Simulation summary

HfSn2S5Se, atomically thin sheet, under an in-plane biaxial strain of -1.5%; r²SCAN; elastic strain energy 5.650 meV/atom; avg. in-plane σ_2D (tension > 0) -1.513 N/m
monoclinic sodium hydroxide in P21/m, uniaxial [100] strain of -2%; PBE; elastic strain energy 1.183 meV/atom; axial stress under uniaxial loading (tensile positive) -1.522 GPa
orthorhombic Ba2ZnAsBi in Ima2, +2.4% [100] uniaxial strain, lateral dimensions fixed; PBE; elastic strain energy 3.512 meV/atom; axial stress under uniaxial loading (tensile positive) 1.359 GPa
tetragonal InPb4Te5 in I4/mmm, uniaxial [100] strain of -2%; PBEsol; elastic strain energy 1.816 meV/atom; axial stress under uniaxial loading (tensile positive) -0.914 GPa
trigonal GePbCSn in P3m1, (0001)-plane biaxial strain: +3%; PET-OMat-S (machine-learned potential); elastic strain energy 15.08 meV/atom; direction-averaged in-plane stress σ_ip (positive for tension) 3.204 GPa
trigonal Mg2ZnO3 in P-3m1, -3.6% [0001] uniaxial strain, lateral dimensions fixed; PBE; elastic strain energy 13.24 meV/atom; axial stress under uniaxial loading (tensile positive) -11.85 GPa
trigonal HgZnTe2 in P3m1, (0001)-plane biaxial strain: +0.75%; PBE; elastic strain energy 0.783 meV/atom; direction-averaged in-plane stress σ_ip (positive for tension) 0.537 GPa
full-Heusler CrCo2Al, (111)-plane biaxial strain: +1.5%; MACE-MPA-0 (machine-learned potential); elastic strain energy 5.924 meV/atom; direction-averaged in-plane stress σ_ip (positive for tension) 5.315 GPa
monoclinic Ag2Cu3NiSn2 in Pm, (100)-plane biaxial strain: -1.5%; PBE (remark: doubtful); elastic strain energy 2.648 meV/atom
zinc-blende aluminum phosphide, +1.5% [001] uniaxial strain, lateral dimensions fixed; BLYP+D3(BJ); elastic strain energy 1.849 meV/atom; axial stress under uniaxial loading (tensile positive) 1.898 GPa
orthorhombic PdSeS in Pca21, uniaxial [010] strain of -1.5%; rev-vdW-DF2; elastic strain energy 0.393 meV/atom; axial stress under uniaxial loading (tensile positive) -0.150 GPa
monoclinic Al8P3As5 in Pm, -3.6% [001] uniaxial strain, lateral dimensions fixed; PET-OMat-S (machine-learned potential); elastic strain energy 13.56 meV/atom; axial stress under uniaxial loading (tensile positive) -5.427 GPa
zinc-blende ZnS, (111)-plane biaxial strain: +0.5%; LDA; elastic strain energy 0.509 meV/atom; direction-averaged in-plane stress σ_ip (positive for tension) 0.860 GPa
orthorhombic Fe4Ni in Fmmm, +2% biaxial strain parallel to (001), zero out-of-plane strain; PET-OMat-S (machine-learned potential); elastic strain energy 9.852 meV/atom; direction-averaged in-plane stress σ_ip (positive for tension) 6.754 GPa
rhombohedral MgCdSn2O6 in R3, (0001)-plane biaxial strain: +0.5%; SevenNet-0+D3(BJ) (machine-learned potential); elastic strain energy 0.545 meV/atom; direction-averaged in-plane stress σ_ip (positive for tension) 1.418 GPa
tetragonal calcium titanate in I4/mcm, +2.4% biaxial strain parallel to (001), zero out-of-plane strain; PBE; elastic strain energy 13.71 meV/atom; direction-averaged in-plane stress σ_ip (positive for tension) 7.912 GPa
rhombohedral HfTa2WC4 in R3m, (0001)-plane biaxial strain: -3%; MACE-MPA-0 (machine-learned potential); elastic strain energy 40.84 meV/atom; direction-averaged in-plane stress σ_ip (positive for tension) -20.07 GPa
tetragonal Sc3InAl3N7 in I4mm, strained +6.75% in shear between [110] and [001]; PBEsol; elastic strain energy 25.89 meV/atom; shearing stress 11.88 GPa
tetragonal Sr2TiSnO6 in I4/m, uniaxial [001] strain of -0.75%; rigid-ion Morse (force field) (remark: doubtful); elastic strain energy 0.462 meV/atom; axial stress under uniaxial loading (tensile positive) -1.557 GPa
InTe in C2/m, +0.75% biaxial strain in the (001) plane; PBE+D3(BJ); elastic strain energy 0.589 meV/atom; direction-averaged in-plane stress σ_ip (positive for tension) 0.422 GPa
alpha-cuprous aluminum tetrachloride, strained +4.5% in shear between [001] and [110]; PET-OMat-S (machine-learned potential); elastic strain energy 1.685 meV/atom; shearing stress 0.446 GPa
hexagonal cadmium sulfide, uniaxial [11-20] strain of -1.6%; SevenNet-l3i5 (machine-learned potential); elastic strain energy 0.901 meV/atom; axial stress under uniaxial loading (tensile positive) -0.685 GPa
In2GaSbAs2 in P3m1, +0.8% uniaxial strain along [0001]; SevenNet-0 (machine-learned potential); elastic strain energy 0.316 meV/atom; axial stress under uniaxial loading (tensile positive) 0.425 GPa
orthorhombic Rb2Pd3Se4 in Fddd, (001)-plane biaxial strain: +1.5%; MACE-MPA-0+D3(BJ) (machine-learned potential); elastic strain energy 1.939 meV/atom; direction-averaged in-plane stress σ_ip (positive for tension) 0.781 GPa
Mg2TiGeO6 in R3, +1.6% uniaxial strain along [0001]; MACE-MPA-0 (machine-learned potential); elastic strain energy 1.811 meV/atom; axial stress under uniaxial loading (tensile positive) 3.524 GPa
rhombohedral SnGe3Si12 in R3m, (0001)-plane biaxial strain: +1.5%; PBEsol; elastic strain energy 5.248 meV/atom; direction-averaged in-plane stress σ_ip (positive for tension) 2.649 GPa
tetragonal Pb3SnSTe3 in P4/mmm, (001)-plane biaxial strain: -0.5%; PBEsol; elastic strain energy 0.707 meV/atom; direction-averaged in-plane stress σ_ip (positive for tension) -0.713 GPa
orthorhombic WReO6 in Pmma, uniaxial [100] strain of +1%; PET-OMAD-S (machine-learned potential); elastic strain energy 0.928 meV/atom; axial stress under uniaxial loading (tensile positive) 2.236 GPa
monoclinic LaYLu2O6 in Pm, uniaxial [100] strain of -1%; PET-OMAD-S (machine-learned potential); elastic strain energy 0.721 meV/atom; axial stress under uniaxial loading (tensile positive) -1.666 GPa
hexagonal boron phosphide in P-6m2, (0001)-plane biaxial strain: -1%; LDA; elastic strain energy 5.649 meV/atom; direction-averaged in-plane stress σ_ip (positive for tension) -5.820 GPa
tetragonal Li2InSb in P4/mmm, (001)-plane biaxial strain: +2.4%; PBE+D3(BJ) (remark: doubtful: the k-mesh, or the interpolation on it, may be too coarse); elastic strain energy 6.124 meV/atom; direction-averaged in-plane stress σ_ip (positive for tension) 1.381 GPa
monoclinic Nb4MnC2S4 in P2/m, uniaxial [100] strain of +2%; MACE-MPA-0 (machine-learned potential); elastic strain energy 3.493 meV/atom; axial stress under uniaxial loading (tensile positive) 3.650 GPa